Computed values

Crystal, System, Functional, Remark, ¹⁷O C_Q [MHz], EFG asymmetry parameter η
amorphous InGaZnO4 cooled from the melt at 3 K/ps, "O atom (bonded to 1 In, 1 Ga and 2 Zn; 3.94 Å from the defect) at an O vacancy (charge 0; the missing O was bonded to 3 Ga; nearest metals Ga at 1.7 Å, Ga at 1.9 Å, Ga at 2.4 Å, Ga at 2.8 Å and Zn at 3.3 Å)", r2SCAN, such values missed their lab check; a learned potential made the glass, -2.86, 0.74